| Formula | Space group | System | Theory | Remark | Result |
|---|---|---|---|---|---|
| clean Si(111)-2×2 with adatoms | - | band of the symmetric Si-H stretch of SiH2 bonded to Cl and Si (one mode per cell) at the reacting site after the step SiH2Cl2(g) → SiH2Cl* + Cl* (at an adatom and the nearest rest atom (bare Si and bare Si)), cell area 1.5 nm² | rev-vdW-DF2 | the product may have lower forms | harmonic vibrational wavenumber ν̃ 2125 1/cm |
| α-quartz silicon dioxide | No. 154 | Si self-interstitial (Si_i), charge +4, C1 symmetry, local vibrational mode: the only one found about its light atoms, mostly of atoms other than the defect's Si, in a phonon gap | PBEsol at r2SCAN's lattice | its lab check passed, but had no case like this; further local modes may be missing | ω_harm 905 1/cm |